CuAg2C3N3Se2S (Cm) by BLYP+U+D3(BJ) (remark: doubtful: it includes the strain energy of another functional's geometry) → mixing enthalpy with respect to Cm CuAg2C3N3S3 and Cm CuAg2C3N3Se3 0.561 meV per atom